- monoclinic hafnia (No. 14), lead on the hafnium site, total spin moment of 1 μB in the -1 charge state and 0 μB in the -2 charge state: HISS (remark: one charge is never the lowest (negative U); the host also self-traps holes; such barriers missed their lab check, and real ones can be far lower) classical capture barrier from the configuration-coordinate curves (hole capture at charge -2) 1.82 eV, Marcus capture barrier (hole capture at charge -2) 1.37 eV
- beta-silicon nitride (No. 176), zinc on the silicon site, total spin moment of 2 μB in the 0 charge state and 1 μB in the -1 charge state: DD-r²SCAN (remark: from an extrapolated curve; such barriers missed their lab check, and real ones can be far lower) classical capture barrier from the configuration-coordinate curves (hole capture at charge -1) 0.10 eV, Marcus capture barrier (hole capture at charge -1) 0.05 eV